First-principles data

GGA-PBEsol gives neutral interstitial Zr (Zr_i) in Zr3Ge [P1] (32-atom host supercell, Zr-rich regime) a formation energy of 3.09 eV. PET-OMat-S (machine-learned potential) gives neutral interstitial N (N_i) in Nb2SC MAX phase (32-atom cell, chemical potentials of the pure elements) a formation energy of 2.08 eV. GGA-PBEsol predicts that neutral interstitial Te (Te_i) in V2Te3 [R-3c] (30-atom host supercell, Te-rich regime) has a formation energy of 2.74 eV. GGA-PBEsol predicts that a neutral Pt-on-Ni antisite (site 1 of 3) in FePt2Ni5 [Cmmm] (32-atom cell, from the pure elements) has a formation energy of 0.04 eV. GGA-PBEsol gives neutral Sb on the Ga site (SbGa) (site 4 of 6) in Ga6AlSb7 [Cm] (42-atom cell, chemical potentials of the pure elements) a formation energy of 1.72 eV. GGA-PBEsol predicts that a neutral missing Ba atom (VBa) in Ba3SrAu4 [Im-3m] (32-atom cell, chemical potentials of the pure elements) has a formation energy of 1.81 eV. r2SCAN+SOC predicts that neutral Sc on the La site (ScLa) in La3Y3ScSe8 [R-3m] (30-atom cell, chemical potentials of the pure elements) (remark: doubtful: it includes the strain energy of another functional's geometry) has a formation energy of 1.25 eV. PET-OMat-S (machine-learned potential) predicts that a neutral missing Ti atom (VTi) in ZrTi2Fe3 [P4/mmm] (54-atom cell, chemical potentials of the pure elements) has a formation energy of 3.95 eV. r2SCAN+SOC predicts that a neutral C interstitial in TiVW4N6 [Pm] (24-atom cell, from the pure elements) (remark: doubtful: it includes the strain energy of another functional's geometry) has a formation energy of 5.50 eV. GGA-PBEsol predicts that a neutral missing Ge atom (VGe) in Mg2Rh3Ge2 [R-3m] (28-atom cell, chemical potentials of the pure elements) has a formation energy of 3.07 eV. r2SCAN+SOC gives a neutral missing Te atom (VTe) (7-fold site) in Na2PtTe2 [Cmc2_1] (30-atom cell, chemical potentials of the pure elements) (remark: doubtful: it includes the strain energy of another functional's geometry) a formation energy of 2.67 eV. r2SCAN+D3(BJ)-ATM predicts that a neutral missing S atom (VS) (site 1 of 2) in TiP2S6 [R3] (36-atom cell, chemical potentials of the pure elements) has a formation energy of 1.57 eV. r²SCAN predicts that neutral interstitial Sb (Sb_i) in In6AlSb7 [R3] (42-atom cell, chemical potentials of the pure elements) has a formation energy of 2.83 eV. PET-MAD-S 1.6+D3(BJ) (machine-learned potential) predicts that neutral As on the Al site (AsAl) (site 4 of 7) in InAl7P6As2 [Cm] (32-atom cell, chemical potentials of the pure elements) has a formation energy of 2.62 eV. HSE06 gives a neutral missing La atom (VLa) in LaTi2Ir2 [I4/mmm] (25-atom cell, chemical potentials of the pure elements) (remark: doubtful: it includes the strain energy of another functional's geometry) a formation energy of 4.18 eV. MS2 gives a neutral Li-on-Si antisite in LiScNiSi [F-43m] (32-atom cell, from the pure elements) (remark: doubtful: it includes the strain energy of another functional's geometry) a formation energy of 3.10 eV.